First-principles data

We ran HSE06-D3(BJ)//r2SCAN+rVV10 on HfCl4 adsorbed on a full inhibitor layer of butyl(dimethylamino)dimethylsilane (bound by SiMe2(nBu)(NMe2) + H* → SiC6H15* + C2H7N; 2.1 per nm²) on amorphous SiO2 with 4.1×10¹⁴ OH/cm² (1.45 nm² supercell) (remark: not checked against measurements; one patch of a glass that a learned potential made; the slab has a lower form) and found that its non-dissociative adsorption energy (negative if bound) is -0.94 eV. When an In atom (bonded to 5 O at 2.04 to 2.23 Å) (the higher in coupling of 2 such) in amorphous InGaZnO4 of low density (4.75 g/cm³) (defect-free, quenched sample 8) is calculated with r2SCAN with semicore states (remark: such values missed their lab check, which had only other elements; a learned potential made the glass), the C_Q(¹¹⁵In) is 213 MHz.